We ran DFT-LDA on the antipolar Pbca phase of Hf$_{0.5}$Zr$_{0.5}$O$_{2}$ (Hf$_{16}$Zr$_{16}$O$_{64}$ SQS supercell, one configuration, matched to the polar phase's (111) plane at -3% biaxial strain, own lowest-energy orientation) (remark: not checked against measurements) and found that its ΔE vs. polar Pca21 film is -24.2 meV per formula unit.

When H⁺ fragment ion production via e⁻ + OsH$_{2}$ → OsH + H⁺ + 2e⁻ in the gas phase is calculated with r2SCAN-D4//ωB97X-D3(BJ) (remark: not checked against measurements), the 0 K thermochemical threshold energy is 16.63 eV.

When NH$_{2}$ adsorbed on germanium (100)-(2×1) with one OH and one H on every dimer, the OH groups lined up on the same side of the row (coverage 0.78 per nm², reacted: NH3 (with H from the surface, unbound)) is calculated with r2SCAN+rVV10 (remark: not checked against measurements; other products may be lower), the reactive adsorption energy from the gas (negative if exothermic) is -2.32 eV.

We ran ωB97X-D3(BJ) on the transition state of the gas-phase protolysis Ru(EtCp)2 + HI → Ru(EtCp)I + EtCpH (singlet path; EtCpH: 1-ethylcyclopentadiene) and found that its Ru-C distance (breaking bond) is 2.16 Å, its Mayer bond order of the breaking Ru–C bond is 2.04, its H-I distance (breaking bond) is 2.53 Å, its Mayer bond order of the breaking H–I bond is 0.13, its incipient Ru–I bond distance is 3.70 Å and its MBO of the forming Ru–I bond is 0.19.

When an interstitial O$_{2}$ molecule in a-InZnO with In:Zn = 5:1 (site beside a cavity, triplet O$_{2}$ when q = 0, no metal–O bond at either end) is calculated with DFT (r2SCAN) (remark: a learned potential made the glass; not checked against measurements, and a related check on crystals missed; one site in one model; in a larger cell the conduction band may take its electrons), the (0/-1) CTL below the CBM is -0.19 eV.

When the elementary step CHNH* + * → HCN* + H* on Al$_{3}$Ti(110) with Al termination is calculated with r2SCAN+rVV10//rev-vdW-DF2 (remark: not checked against measurements), the ΔE of reaction with adsorbates at infinite separation is -0.01 eV.

We ran optB88-vdW//rev-vdW-DF2 on the reaction CH2* + O* → CH* + OH* on Ru(10-15) (remark: the same calculation in rev-vdW-DF2 missed its lab check) and found that its transition-state energy relative to the separately adsorbed reactants is 1.33 eV.

When the gas-phase reaction TiCl3(OiPr) → TiHCl3 + Me2CO is calculated with PBE0-D3(BJ) (remark: a structure keeps a stray imaginary mode), the modulus of the imaginary harmonic frequency of the transition structure is 98 cm-1, the C-H distance of the breaking bond at the TS is 2.307 Å, the Ti-O distance of the breaking bond at the TS is 2.093 Å and the TS Ti-H bond distance (bond being made) is 1.688 Å.

When the surface reaction Al(iPr-amd)(C$_{2}$H$_{5}$)(ads) → Al(C$_{2}$H$_{5}$)(ads) + iPr-amd(ads) on CoAl(110) (Al/Co termination) (iPr-amd: N,N'-diisopropylacetamidinate) is calculated with rev-vdW-DF2, the length of the breaking Al-N bond in the transition state is 2.47 Å, the magnitude of the imaginary frequency at the transition state in the rigid-slab approximation is 48 cm-1, the net charge on the adsorbate at the saddle point (Bader partitioning) is -0.17 e and the ΔZPE‡ (forward) is -0.03 eV.

We ran optB86b-vdW on 2L H-MoTe$_{2}$ (parallel, AbA BcB) (P = 0.5 GPa along the layer normal, ABC notation starting at the bottom, uppercase for anion sites) (remark: not checked against measurements; sensitive to the choice of valence shells) and found that its vertical separation between the closest atomic planes of neighboring layers is 3.366 Å.

When the reaction CH2CH* + O* → C2H2* + OH* on Rh(211) is calculated with harmonic transition-state theory on r2SCAN+rVV10//rev-vdW-DF2 (remark: the same calculation in rev-vdW-DF2 missed its lab check on barriers; the slab's lower magnetic state isn't used), the log10 of the site-normalized forward rate constant in s⁻¹ at unit coverages, 200 °C is 1.9, the log10 of the site-normalized forward rate constant in s⁻¹ at unit coverages, 300 °C is 3.8, the log10 of the site-normalized forward rate constant in s⁻¹ at unit coverages, 400 °C is 5.1 and the base-10 logarithm of the per-site reverse rate constant in s⁻¹ at 300 °C and unit coverages is -2.9.

When interstitial Fe in 4H-SiC (P63mc) (net spin 1 μB at charge -1 and 0 μB at charge -2) is calculated with DFT (r2SCAN) (remark: this method missed its lab check), the (-1/-2) CTL above the VBM is 2.30 eV and the (-1/-2) CTL below the CBM is 0.30 eV.

We ran DFT (r2SCAN) on the point defect S$_{\mathrm{N}}$ in β-trisilicon tetranitride (P6$_{3}$/m) (C3h-symmetric defect, net charge +1) and found that its average distance between the defect S atom and 3 neighboring Si atoms is 2.096 Å and its total magnetic moment (spin contribution) is 0 μB.

We ran ωB97M-V//ωB97X-D3(BJ) on the gas-phase dissociative ionization e⁻ + 1,3,5-C6H3F3 → C6H2F3⁺ (SMILES Fc1[c]c(F)cc(F)c1) + H + 2 e⁻ (parent molecule: 1,3,5-trifluorobenzene) and found that its 0 K thermochemical threshold energy is 14.54 eV.

When a Zn atom (with a share of the trapped electrons; neighbours O at 1.98, 2.00 and 2.00 Å; nearest metal Ga at 2.33 Å; 4.2 Å from the defect) at interstitial H (charge -1; as a hydroxyl; nearest metals Zn at 2.3 Å, Ga at 2.3 Å, Ga at 2.5 Å, Ga at 3.2 Å and Zn at 3.3 Å) in amorphous Ga-Zn oxide (Ga:Zn = 1:1) is calculated with LAK ΔSCF on r2SCAN geometries (remark: not checked against measurements; a learned potential made the glass; it may ionize in a larger cell; metals trap two of the electrons, and in HSE06 such forms are almost never as stable as charge +1; includes a lasting rearrangement of the glass; without the cell's charged background, about 0.2 eV higher per unit of positive charge), the Zn 2p core-level binding energy shift relative to the Zn average in the defect-free film is -0.64 eV.

We ran r2SCAN+rVV10 on rev-vdW-DF2 geometries on an ordered monolayer of the thiol C18H38S (R-SH → RS* + H*, R = octadecyl, H* on a surface anion) on bare rutile SnO2(110) (remark: not checked against measurements; sensitive to the slab's thickness; a small difference, which magnifies errors; at one density or more, the slab's gap closes, so charge may pass between its sides) and found that its reaction energy per additional molecule as coverage goes from 3.11 to 4.66 nm⁻² (negative if favourable) is -1.6 eV.